LiIr5Be6 (Immm) | DFT (r2SCAN) | Re(ε) at 633 nm -0.56 | imaginary relative permittivity (2nk) at 633 nm 16
Y2ScHf3N6 (C2/m) | DFT (r2SCAN) | Re(ε) at 633 nm -5.2 | imaginary relative permittivity (2nk) at 633 nm 1.0
AgZn6Al5 (C2/m) | DFT (r2SCAN) | Re(ε) at 633 nm -27 | imaginary relative permittivity (2nk) at 633 nm 20
CsRhIrSb2 (I-4m2) | r²SCAN+rVV10 | Re(ε) at 633 nm 10 | imaginary relative permittivity (2nk) at 633 nm 14